DFT results

Hacac adsorbed on Sc/Si-terminated ScSi(010) (axes c < a < b), Hacac: acetylacetone (enol) by rev-vdW-DF2 (remark: the program warned about an electronic state) -> closest C(ads)–Sc(surf) contact 2.45 angstrom, closest H(ads)–Sc(surf) contact 2.28 angstrom, closest O(ads)–Sc(surf) contact 2.06 angstrom, longest C-C bond length in the adsorbate 1.52 angstrom, longest C–O bond in the adsorbed species 1.49 angstrom
Al(C₂H₅)₃Cl on Al/Sc-terminated Al₃Sc(111) by rev-vdW-DF2 -> closest C(ads)–Sc(surf) contact 2.75 angstrom, closest H(ads)–Sc(surf) contact 2.29 angstrom, closest Cl(ads)–Al(surf) contact 2.53 angstrom, closest Cl(ads)–Sc(surf) contact 2.64 angstrom, longest Al–C bond in the adsorbed species 2.02 angstrom, intramolecular C–C bond length of the adsorbed species 1.54 angstrom